First-principles data

* Al2NiGeO6 (space group R3, no. 146): r2SCAN+U mass density 5.18 g/cc
* barium calcium mercury bromide (Ba7Ca16HgBr48) (space group P31m, no. 157), spin-restricted: r2SCAN0 mass density 3.55 g/cc